CrSb3S8 (R-3m) | rVV10 | N(E) within ~0.4 eV of E_F: 0.319 states/eV per atom | electron spin polarization in an energy window around E_F: -9.98 % | G_Hill: 21.27 GPa | polycrystalline Young's modulus (Hill): 53.53 GPa | single-crystal elastic constant C11: 117.6 GPa | single-crystal elastic constant C12: 32.52 GPa
CsUCuSe3 (Cmcm), neutral selenium monovacancy (4-fold site), 36-atom supercell, elemental reference states | LDA (remark: doubtful: it includes the strain energy of another functional's geometry) | formation energy: 4.13 eV